DFT results

| formula | system | functional | remark | result |
|---|---|---|---|---|
| amorphous In-Ga-Zn oxide (In:Ga:Zn = 1:1:4) | O atom (bonded to 1 In, 1 Ga and 2 Zn; 3.95 Å from the defect) at interstitial H (charge -1; as a hydroxyl; nearest metals Zn at 2.3 Å, Zn at 2.5 Å, Zn at 2.5 Å, Zn at 2.6 Å and Zn at 2.9 Å) | HSE06 on r²SCAN geometries | such values missed their lab check; a learned potential made the glass; metals trap two of the electrons, and in HSE06 such forms are almost never as stable as charge +1; includes a lasting rearrangement of the glass | electric quadrupole coupling constant C_Q of the O-17 nucleus 2.10 MHz |
| the reaction Cu(hfac)2(g) + Al(CH3)3(g) → CuAl(s) + 7/4 Hhfac(g) + 3/4 CH3CCH(g) + 3/2 CH3F(g) + 1/2 CO(g) | Hhfac: hexafluoroacetylacetone (enol), hfac: hexafluoroacetylacetonate | ωB97M-V with measured sublimation enthalpies and rev-vdW-DF2's formation energy of the solid | this method missed its lab check | 298 K reaction enthalpy 1.05 eV |
| alpha-Al2O3 | substitutional Ca on the Al site complexed with an interstitial Cu atom, in its lowest form at each charge | r²SCAN | not checked against measurements | (1+/0) level relative to the valence band maximum 2.39 eV; pressure coefficient of ε(+1/0) − EV -8 meV/GPa; pressure coefficient of EC − ε(+1/0) 57 meV/GPa |
| amorphous In2O3 | In atom (bonded to 6 O; 2.81 Å from the defect) at interstitial H (charge -1; as a hydroxyl; nearest metals In at 2.5 Å, In at 2.6 Å, In at 2.7 Å, In at 2.8 Å and In at 2.9 Å) | r²SCAN | such values missed their lab check, which had only other elements; a learned potential made the glass; it may ionize in a larger cell; metals trap two of the electrons, and in HSE06 such forms are almost never as stable as charge +1; includes a lasting rearrangement of the glass | C_Q(¹¹⁵In) -154 MHz; ηQ 0.54 |
| SiH3CH3* dissociation into SiH2CH3* and H* on the Si-terminated (112) surface of tetragonal MoSi2 with 5.6 preadsorbed I atoms per nm² | 1.24 nm² cell | harmonic transition-state theory on RPBE//rev-vdW-DF2 | the barrier may be far too high, as the path may not begin at the reactant's lowest pose; the surface itself rearranges; the layer rearranges into a higher form than its reference, and a lower one may exist; the search may have missed a lower arrangement of the layer | log10(sr) at 300 °C, with sr the reactive sticking coefficient without blocking by the layer -21.5 |
| bare Ir(111) | ordered monolayer of the carboxylic acid C8H8O2 (R-COOH → RCOO* + ½ H2, R = benzyl) | r²SCAN+rVV10 on rev-vdW-DF2 geometries | this kind of calculation missed its lab check | grafting density giving the lowest per-molecule energy (of 3.93, 4.49 and 5.24) 3.93 molecules/nm² |
| a-Al2O3/a-InGa3Zn2O8 stack | O vacancy (charge 0; 0.2 Å into the amorphous InGa3Zn2O8 from the interface; nearest its centre are Ga at 1.4 Å, Zn at 1.9 Å and O at 2.0 Å) in a stack | PBEsol on HSE06 geometries | atoms' shifts narrowly missed their lab check; one small model of the interface | defect-induced Ga 2p core-level binding-energy shift without final-state effects, for an individual atom 1.4 Å from the defect centre -0.21 eV; defect-induced Zn 2p core-level binding-energy shift without final-state effects, for an individual atom 1.9 Å from the defect centre 0.40 eV; defect-induced O 1s core-level binding-energy shift without final-state effects, for an individual atom 2.0 Å from the defect centre -0.51 eV; defect-induced Al 2p core-level binding-energy shift without final-state effects, for an individual atom 2.2 Å from the defect centre -0.09 eV; defect-induced initial-state O 1s binding-energy shift for one atom 2.7 Å from the defect center (3rd highest value among 3 site types at that distance) -0.41 eV; defect-induced initial-state O 1s binding-energy shift for one atom 2.7 Å from the defect center (2nd highest value among 3 site types at that distance) 0.19 eV |
| reduced-density amorphous InGaZnO4 (ρ = 5.53 g cm⁻³) | O atom (neighbours Zn at 1.96 Å (which has 4 O), Zn at 1.98 Å (4 O), In at 2.06 Å (5 O)), defect-free, quenched sample 5, 1 eV broadening, energy scale calibrated to ZnO's measured peak | r²SCAN with a full core hole | not checked against measurements; a learned potential made the glass | σ_peak (O K-edge absorption, 1st of 2 peaks) 0.78 Mb; absolute height of the 2nd of 2 peaks in the oxygen K-edge absorption spectrum 0.65 Mb |
| Rh(100) with an adlayer of F atoms | 1.16 nm² cell | rev-vdW-DF2 | lies above a mixture of thinner and denser layers in rev-vdW-DF2 | work function at a coverage of 16.3 per nm² 8.16 eV; average Bader charge per adsorbate at a coverage of 16.3 nm⁻² -0.48 e |
| amorphous Ga-Zn oxide (Ga:Zn = 1:1) | O atom (bonded to 1 Ga and 2 Zn; 2.90 Å from the defect) at an O vacancy holding one H (charge -1; as H on metal; the missing O was bonded to 2 Ga and 1 Zn; nearest metals Zn at 1.7 Å, Ga at 1.7 Å, Ga at 2.1 Å, Zn at 3.4 Å and Ga at 3.5 Å) | r²SCAN | such values missed their lab check; a learned potential made the glass; metals trap two of the electrons | electric quadrupole coupling constant C_Q of the O-17 nucleus 4.91 MHz; ηQ 0.41 |
| missing O atom near the interface of amorphous ZrO2 with amorphous SiO2 | 2.7 Å into the amorphous SiO2 from interface 2, at a site bonded to 2 Si, Fermi level at the VBM of amorphous ZrO2, against O2 molecules | r²SCAN | one site in one model; not converged with the cell's size; not checked against measurements | formation energy (q = +2) 1.55 eV; formation energy (q = +1) 4.21 eV |
| [VO(C6H4O2)(OH)2]⁻ dissolved in water | square pyramidal, singlet, ligand bound by 2 phenolic O; ligand, in any protonation state: catecholate | B3LYP-D4/C-PCM with 12 explicit outer waters | - | mean V–O(phenolic) bond length 1.953 Å; V–oxo bond length (avg.) 1.589 Å; V–O(H) bond length (avg.) 1.834 Å; number of hydrogen bonds donated to outer-sphere water molecules 1; number of H-bonds accepted from outer-shell waters 5 |